Calculated properties

Crystal; System; Method; Remark; Change in apparent activation energy relative to the clean surface, both measured from the gas phase [eV]
elementary step CH3CH2OH* → CH2CH2OH* + H* on the Ir(111) surface precovered by 2.5 Me-amd nm⁻²; 1.61 nm² cell, Me-amd: N,N'-dimethylacetamidinate; optB88-vdW//rev-vdW-DF2; "the same calculation in rev-vdW-DF2 missed its lab check on clean surfaces' barriers; it binds differently on the clean surface; the clean surface's cell may differ in width"; 0.31
fragmentation of surface-bound SiH(CH3)3 into surface-bound SiH(CH3)2 and CH3 on the (0001) face of ruthenium initially covered by 5.9 CH3/nm²; 1.02 nm² cell; rev-vdW-DF2; "this method missed its lab check on clean surfaces' barriers; only an estimate, as no saddle converged; the clean surface's value is doubtful"; -0.19
surface step Rh(acac)(CO)2* → Rh(CO)2* + acac* on the rhodium (211) surface predosed with 7.9 O per nm²; 1.78 nm² cell, acac: acetylacetonate; RPBE//rev-vdW-DF2; "the surface itself rearranges; DFT didn't follow the whole path; it binds differently on the clean surface"; 2.94
reaction MoCp(CO)2(NO)* → Mo(CO)2(NO)* + (Cp)* on Mo(110) precovered with 6.8 O per nm²; 1.75 nm² cell; r²SCAN+rVV10//rev-vdW-DF2; "the same calculation in rev-vdW-DF2 missed its lab check on clean surfaces' barriers; DFT didn't follow the whole path; the saddle is mainly another motion than the bond's breaking; the clean surface's value is doubtful"; 1.46